Within r²SCAN+U, monoclinic Mn5Cu3Cl16 in No. 8 is found to have a computed direct band gap of 0.20 eV. Y4AuTe2S in P2/m was studied in r²SCAN+rVV10, where its electron occupation of the 4d subshell per yttrium atom equals 2.2, its occupied Y 4d band centre relative to E_F equals -2.91 eV, its electron occupation of the 5d subshell per gold atom equals 9.5, its occupied Au 5d band centre relative to E_F equals -5.37 eV, its electron occupation of the 5s subshell per tellurium atom equals 1.6 and its occupied Te 5s band centre relative to E_F equals -12.40 eV. CaFe2Al2B in P4/mmm was studied in DFT (r2SCAN), where its computed VBM–CBM gap equals 0.00 eV. FePd12Cu3 in P4/mmm was studied in DFT (r2SCAN), where its PDOS(E_F) of iron 3d orbitals per eV per atom of Fe equals 0.74, its PDOS(E_F) of palladium 4d orbitals per eV per atom of Pd equals 1.01 and its PDOS(E_F) of copper 3d orbitals per eV per atom of Cu equals 0.19.